{"formula": "(001)-oriented Cu2V surface", "sg": "#139", "case": "slab thickness = 11.3 Å", "xc": "PBEsol", "E_surf [J m-2]": 1.95}